First-principles data

Within a learned potential, on slabs that it relaxed and DFT didn't, Mn3Ni2O8 (C2/m) is found to have an area-weighted surface energy of the Wulff shape (MLIP-relaxed slabs, no DFT relaxation) of 1.27 J m-2, a fractional contribution of the dominant facet family to the Wulff surface area, using MLFF-relaxed rather than DFT-relaxed slabs of 30 %, a Wulff shape flatness (MLIP-relaxed slabs, no DFT relaxation) of 1.64, an elongation of the equilibrium crystal shape from slabs relaxed with a machine-learned potential rather than DFT of 1.03 and an ECS sphericity from MLFF-relaxed slabs without DFT relaxation of 0.90.
ZrSi2-type HfSi2 was studied in a learned potential, on slabs that it relaxed and DFT didn't, where its area-weighted surface energy of the Wulff shape (MLIP-relaxed slabs, no DFT relaxation) equals 1.87 J m-2, its fractional contribution of the dominant facet family to the Wulff surface area, using MLFF-relaxed rather than DFT-relaxed slabs equals 17 %, its Wulff shape flatness (MLIP-relaxed slabs, no DFT relaxation) equals 1.143, its elongation of the equilibrium crystal shape from slabs relaxed with a machine-learned potential rather than DFT equals 1 and its ECS sphericity from MLFF-relaxed slabs without DFT relaxation equals 0.96.